r2SCAN+rVV10 run on a-SiO2, surface OH number density = 4.1 per nm², etch step (*O)3Si(OH) + HF(g) + H2O(g) → (*O)3SiF + H2O(g) + H2O(g) (HF replacing OH, with H2O as the proton's relay), at a site where one Si atom starts bonded to O at 1.60, O at 1.63, O at 1.64, O at 1.64 Å, 1.45 nm² cell (remark: not checked against measurements; one patch of a glass that a learned potential made; one site of one small amorphous model; the surface is metastable, as it has a lower form) finished: E_ads of both molecules together before reaction (negative if bound) = -1.45 eV, energy of reaction between the separated reactants and the separated products = -0.34 eV, ΔE_rxn (separated reactants → adsorbed products, before desorption) = -1.32 eV, desorption energy of the two gaseous products together = 0.99 eV
rev-vdW-DF2 run on Ni(CO)4 adsorbed on the CH3-precovered (5.3 nm⁻²), Al/Ni-terminated NiAl(110) surface, 0.94 nm² cell (remark: the layer rearranges into a lower form than its reference) finished: nickel–carbon bond length in the adsorbate = 1.81 Å, carbon–oxygen bond length in the adsorbate = 1.15 Å
r2SCAN+rVV10 run on N-covered Ni(100) at a coverage of 8.3 N atoms/nm², starting from the clean surface, reaction N(g) → N(surface), 0.96 nm² cell (remark: this method missed its lab check; its electronic state is in doubt) finished: average reaction energy from zero to this coverage = -5.82 eV
DFT (PBEsol) run on O-doped (10-12)[1-210] symmetric tilt grain boundary in hcp Ru, 1.46 solute atoms per nm² (remark: the same calculation in r2SCAN missed its lab check) finished: min. E_seg, E(most stable segregation site) − E(most stable site in bulk Ru) = -1.31 eV
HISS run on an O vacancy near the interface of SiO2 on the polar faces of GaN, 4.4 Å into the amorphous SiO2 from interface 1, the Ga face, (0001), of GaN against SiO2, at a site bonded to 2 Si, Fermi level at the VBM of GaN, against O2 molecules (remark: one site in one model; the defect moves or rebonds away from this site; not converged with the cell's size; not checked against measurements) finished: formation energy of the +2 charge state = -2.36 eV
PBEsol at r2SCAN's lattice run on monoclinic HfO2 (P21/c), Nb on Hf's site next to interstitial H, charge 0, C1 symmetry, local vibrational mode: the highest of 3, mainly a stretch of Nb-H finished: harmonic wavenumber = 1811 cm⁻¹
B2GP-PLYP-D3(BJ)//ωB97X-D3(BJ) run on gaseous OsOCl⁺, triplet, cation of: chlorooxoosmium (remark: the singlet is spin-contaminated, so the true gap may differ much; a ground state's spin is unsure) finished: Eel(S = 0) − Eel(S = 1) = -0.04 eV
HSE06 on r2SCAN geometries run on amorphous mixed oxide of indium, gallium and zinc in the atomic proportions 2:2:1, O atom (bonded to 2 In and 2 Ga at 1.90 to 2.33 Å), defect-free, quenched sample 1 (remark: such values missed their lab check; a learned potential made the glass) finished: ¹⁷O C_Q = -1.85 MHz
LAK on r2SCAN geometries run on amorphous InGaZnO4 (cooled at 270 K/ps), In atom (bonded to 5 O; 2.42 Å from the defect) at interstitial H (charge +1; as a hydroxyl; nearest metals In at 2.4 Å, In at 2.6 Å, Zn at 2.8 Å, Zn at 2.8 Å and Ga at 2.8 Å) (remark: such values missed their lab check, which had only other elements; a learned potential made the glass) finished: indium-115 quadrupolar coupling C_Q = -250 MHz
ωB97X-D3(BJ) run on gaseous AcOH, name: acetic acid finished: shortest C–H bond length = 1.087 Å, longest C-H bond = 1.092 Å, C–C interatomic distance = 1.503 Å, shortest C–O bond length = 1.202 Å, longest C-O bond = 1.353 Å, bond length between O and H = 0.968 Å
ωB97M-V/SMD//B3LYP-D4 run on the aqueous cleavage of the Si-N bond of Si(NH2)F2-N(SiH3)2 (a cluster model of silicon nitride) by water (helped by H3PO4), 3 further explicit waters, etchant at 1 mol/L, associative path (remark: this method missed its lab check; the change with temperature is unreliable; probably overstates the barrier, as another protonated group would leave first; ωB97M-V's Si-N barriers are far below those from measured etch rates) finished: ΔG‡ at 80 °C (maximum rise in G from the reactants or any prior on- or off-path minimum) = 64.6 kJ mol⁻¹, base-10 logarithm of the per-bond Eyring rate in s⁻¹ at 80 °C and an etchant concentration of 1 mol L⁻¹ = 3.3, ΔG‡ at 160 °C (maximum rise in G from the reactants or any prior on- or off-path minimum) = 69.0 kJ mol⁻¹, base-10 logarithm of the per-bond Eyring rate in s⁻¹ at 160 °C and an etchant concentration of 1 mol L⁻¹ = 4.6
ωB97M-V//r2SCAN+rVV10 run on SiH3(NEt2) adsorbed on hydroxylated anatase TiO2(001), with 4.7 terminal OH per nm², coverage 0.78 per nm², intact (remark: not checked against measurements; the real surface's reconstruction is left out; at best metastable, as a reacted form is lower in r2SCAN+rVV10) finished: adsorbate binding energy Eb (more negative = stronger binding) = -0.93 eV
DFT (PBEsol) run on wz-Al0.75Sc0.25N with a cation-site La concentration of 16.7%, (0001) film at +1% biaxial strain, one quasi-random Al28Sc12La8N48 cell, uniform polarization reversal through the layered hexagonal structure (remark: not checked against measurements) finished: polarisation switching barrier = 225.7 meV per formula unit, energy of the switched state referenced to the as-built state, dopants staying on the same sites = -5.2 meV per formula unit, half the switched polarization along c = 96.6 μC cm⁻²
RPBE//rev-vdW-DF2 run on layer of adsorbed C5H5 on the Al/Sc-terminated Al3Sc(111) slab, 2.03 nm² cell (remark: not checked against measurements; the surface itself rearranges) finished: integral formation energy per adsorbate at 3.0 nm⁻², CH4(g)/H2(g) references = 6.20 eV, integral formation energy per adsorbate at 3.4 nm⁻², CH4(g)/H2(g) references = 6.27 eV
DD-RSH-CAM run on beta-silicon nitride, Ag_i center (remark: a lower state may be missing; a further charge may be stable; this method missed its lab check) finished: most positive stable charge state = 1 e, lower end of the stable charge-state range = -3 e
transition-state theory on RPBE//r2SCAN+rVV10 run on H-passivated Ge(001)-(2×1), reaction H* + H* → H2(g) (recombinative desorption; both atoms leave one Ge atom) with both atoms from the first of two neighbouring top atoms that aren't dimerised (GeH-H and GeH-H), 2.56 nm² cell (remark: r2SCAN+rVV10 missed its lab check on barriers) finished: log k (base 10, s⁻¹), 300 °C = 0.6, log k (base 10, s⁻¹), 400 °C = 2.5, log k (base 10, s⁻¹), 500 °C = 4.0